| crystal | space group | case | theory | result |
|---|---|---|---|---|
| TiSnS$_{2}$Se$_{2}$ | P$\bar{3}$m1, trigonal | - | r2SCAN+D3(BJ) | calculated largest eigenvalue gap in the neighborhood of the Fermi level 0.213 eV; calculated energy gap between occupied and unoccupied states 0.213 eV |
| CuInHf$_{2}$O$_{6}$ | R3, rhombohedral | neutral antisite indium on the hafnium sublattice (In$_{\mathrm{Hf}}$) (site 1 of 2), supercell size: 40 atoms | RS-DDH | calculated largest eigenvalue gap in the neighborhood of the Fermi level 2.111 eV; calculated energy gap between occupied and unoccupied states 0.544 eV; largest local spin magnetic moment μ$_{spin}$ 0.284 μB |
| LiMnPO$_{5}$ | P$\bar{1}$, triclinic | neutral antisite manganese on the lithium sublattice (Mn$_{\mathrm{Li}}$), supercell size: 32 atoms | DD-RSH-CAM | calculated largest eigenvalue gap in the neighborhood of the Fermi level 3.579 eV; calculated energy gap between occupied and unoccupied states 3.579 eV; net spin magnetisation per cell 4 μB; largest local spin magnetic moment μ$_{spin}$ 4.347 μB |
| CuHg$_{2}$BSe$_{4}$ | I$\bar{4}$, tetragonal | - | HSE06 | calculated largest eigenvalue gap in the neighborhood of the Fermi level 0.762 eV; calculated energy gap between occupied and unoccupied states 0.762 eV |